Computed values

rev-vdW-DF2 run on CF2 adsorbed on Rh(111) finished: d(C_ads–Rh_surf), shortest = 2.03 Å, d_F–C of the adsorbed species = 1.37 Å